Simulation summary

transition-state theory on r²SCAN+rVV10 predicts that H2 adsorbed on a full inhibitor layer of trimethoxy(propyl)silane (bound by Si(nPr)(OMe)3 → SiC6H15O3* + ½ H2; 1.9 per nm²) on bare Ru(0001) (1.57 nm² cell, gas at 10 Pa) (remark: this method missed its lab check on layers' densities and losses; the adsorbed molecule has a nearly broken bond; the reference surface relaxed to a lower form) has a lg θ_eq for molecular adsorption at 250 °C, with no reactions considered of -6.7.
transition-state theory on optB88-vdW//r²SCAN+rVV10 gives the reaction O-H* + Ru(tmm)(CO)3 → O-Ru(CO)3(tmm·H)* (Ru(tmm)(CO)3 = tricarbonyl(trimethylenemethane)ruthenium) at a full inhibitor layer of trimethoxy(propyl)silane (bound by Si(nPr)(OMe)3 + H* → SiC5H13O2* + CH4O; 2.5 per nm²) on amorphous HfO2 with 6.7 OH per nm² (1.19 nm² cell, gas at 10 Pa) (remark: not checked against measurements; from a constrained structure, not a true saddle; one patch of a glass that a learned potential made; with estimated vibrations) a log10 of the forward rate constant from the adsorbed state (s⁻¹) at 250 °C of -22.3.
PBEsol on HSE06 geometries predicts that the point defect Au_Si in low quartz (silicon(IV) oxide) (charge 0, spin 1/2, about C1 symmetry, nucleus: Si with 4 O at 1.60 to 1.65 Å, 1.65 Å from the atom with the most spin) has a net unpaired spin inside the atomic Voronoi polyhedron of 0.000 electrons.
rev-vdW-DF2 gives the band of the bend of SiH bonded to three Si (4 modes per cell) at the reacting site after the step N-H* + MoO2Cl2 → N-MoO2Cl* + HCl on Si(100)-(2×1), with one NH2 and one H on each dimer, and every NH2 on the same side of the row (1.2 nm² cell) (remark: not checked against measurements; the product may have lower forms) an IR intensity per cell with the field normal to the surface of 2.6 km/mol.
HSE06 ΔSCF on r²SCAN geometries predicts that an O atom (neighbours Ga at 1.86 Å (which has 4 O), Zn at 2.00 Å (3 O), Zn at 2.06 Å (4 O), In at 2.32 Å (6 O)) in low-density amorphous InGaZnO4 (4.75 g/cm³) (defect-free, quenched sample 8) (remark: not checked against measurements; a learned potential made the glass) has an O 1s core-level binding energy shift relative to the O average in the defect-free film of -0.15 eV.
HSE06 hybrid DFT gives Ag on Al's site in α-Al2O3 (R-3c) (charge -2, Ag relaxed off the site) a minimum principal value of the onsite force-constant tensor Φ_ii of the silver atom of 5.3 eV/Å², an Ag self-force constant in the principal direction of intermediate stiffness of 19.2 eV/Å² and an on-site spring constant k_max of silver in the direction of greatest stiffness of 19.2 eV/Å².
RPBE//rev-vdW-DF2 predicts that adsorbed NH3 on the (321) surface of molybdenum (1.11 nm² cell) (remark: at best metastable in rev-vdW-DF2) has a ΔE_ads per adsorbate (mean, 9.0 nm^-2, negative = exothermic) of -0.10 eV.